Calculated properties

compound	case	functional	PAW-sphere p spin population of the atom [electrons]
α-quartz SiO2	complex formed by Ga incorporated on the Si sublattice and C incorporated on the O sublattice, charge -1, spin 1, about C1 symmetry, nucleus: O with 2 Si at 1.60 to 1.63 Å, 2.79 Å from the atom with the most spin	HSE06	0.017